DFT results

1. BaP (P-62m): r2SCAN+rVV10 bulk modulus 41 GPa